When Ge3F8 (P21/c) is calculated with derived from HSE06, and from the study of self-trapping (r2SCAN+rVV10, with the carrier's self-interaction removed), with any spin-orbit correction, the theoretical band gap, with any spin-orbit shift, less the depth of the self-trapped hole's level is 2.38 eV.
We ran derived from HSE06, and from the study of self-trapping (r2SCAN, with the carrier's self-interaction removed), with any spin-orbit correction on Na6LiAl3Ge2O12 (P2/m) and found that its theoretical band gap, with any spin-orbit shift, less the depth of the self-trapped hole's level is 3.17 eV.
We ran derived from HSE06, and from the study of self-trapping (r2SCAN+rVV10, with the carrier's self-interaction removed), with any spin-orbit correction on Cs12(HF)(SH)6(SeH)4Te (Pm) and found that its theoretical band gap, with any spin-orbit shift, less the depth of the self-trapped hole's level is 2.30 eV.
When KNa(HNO3)4(NO3)2 (P1) is calculated with derived from HSE06, and from the study of self-trapping (r2SCAN+rVV10, with the carrier's self-interaction removed), with any spin-orbit correction, the theoretical band gap, with any spin-orbit shift, less the depth of the self-trapped hole's level is 1.92 eV.